First-principles data

Task: estimate the GGA-PBEsol result for YLuO$_{3}$ (P3m1, trigonal) (under uniaxial strain of -1% in the [11$\bar{2}$0] direction) (remark: doubtful).
Answer: distance from Lu to its farthest first-shell neighbor 2.217 Å

Task: estimate the r²SCAN result for ScLuSi$_{2}$O$_{7}$ (C2, monoclinic) (at 8 gigapascals).
Answer: distance from Lu to its farthest first-shell neighbor 2.303 Å and (V − V$_{0}$)/V$_{0}$ -4.715 %